According to RPBE on rescaled r2SCAN geometries, an unsupported (111) film with a thickness of 1.18 nm, made of Al3Sc in Pm-3m (5 atomic planes, ordered array of 3.5 H adatoms per nm² on the upper surface) (remark: this method missed its lab check on elements' work functions) has a mean work function φ (upper and lower surfaces) of 4.06 eV.

At the r2SCAN+rVV10 level, fully Si–OH terminated 4H-SiC(0001) (one OH per top Si) after Cl replaces 3.1 × 10¹⁴ OH per cm² (cell area 0.98 nm²) (remark: on the hexagonally stacked one of this polytype's two terraces; the starting surface has a lower form) shows a number of broken back bonds per cell of 0.0.

At the ωB97M-V//ωB97X-D3(BJ) level, the gas-phase dissociative electron attachment e⁻ + Mo(EtCp)(CO)2 → Mo(CO)2 + EtCp⁻ (remark: not checked against measurements; a ground state's spin is unsure) shows a thermodynamic threshold (T = 0 K) of 2.82 eV.

According to r2SCAN+rVV10, the etch step CHF3(g) → CHF2 (on 2 Ru) + F (on 1 Al and 1 Ru) (CHF3 breaking its C-F bond) on clean RuAl(110) surface (cell area 1.00 nm²) (remark: r2SCAN+rVV10's magnetism here may be an artefact) has a r(F-C) at the TS, bond broken of 2.00 Å and a lower bound on the magnitude of the transition-state imaginary frequency of 414 cm-1.

At the rev-vdW-DF2 level, an adlayer of atomic Si on Si-terminated C49-TiSi2(021) (axes a < c < b) (1.36 nm² cell) (remark: not checked against measurements; lies above a mixture of thinner and denser layers in rev-vdW-DF2) shows a mean reaction energy per adsorbate for forming the adlayer from SiH4(g) and H2(g), at 5.9 nm⁻² of -0.31 eV, a mean reaction energy per adsorbate for forming the adlayer from SiH4(g) and H2(g), at 7.4 nm⁻² of -0.26 eV, a mean reaction energy per adsorbate for forming the adlayer from SiH4(g) and H2(g), at 9.6 nm⁻² of -0.23 eV and a mean reaction energy per adsorbate for forming the adlayer from SiH4(g) and H2(g), at 11.1 nm⁻² of -0.21 eV.

At the DFT (r2SCAN) level, Sc-substituted wurtzite GaN (16.7% cation-site substitution) (film orientation (0001), -2% biaxial strain, single quasi-random Ga40Sc8N48 supercell, mono-domain) (remark: not checked against measurements) shows a piezoelectric stress coefficient e33 of 0.71 C/m2, a piezoelectric stress coefficient e31 of -0.60 C/m2, a piezoelectric stress coefficient e15 of -0.39 C/m2 and an effective e31 of a clamped film of -0.84 C/m2.

According to r2SCAN+rVV10, wurtzite-structure ZnO with 2.08% cation-site occupancy by silicon and 2.08% charge-compensating metal-site vacancies (zero pressure, one Zn46SiO48 SQS) (remark: not checked against measurements) has an a-axis lattice parameter of 3.223 Å and a lattice constant c of 5.183 Å.

According to RPBE//rev-vdW-DF2, MoF adsorbed on Mo(110) precovered with 10.7 F per nm² (1.12 nm² cell) (remark: the same calculation in rev-vdW-DF2 missed its lab check on clean surfaces; the layer rearranges into a higher form than its reference, and a lower one may exist; the layer has a lower arrangement that the search missed) has a formation energy w.r.t. Mo(s) + HF(g) + H2(g) of 0.41 eV and a ΔE_ads relative to the clean surface (positive = weaker adsorption) of 0.76 eV.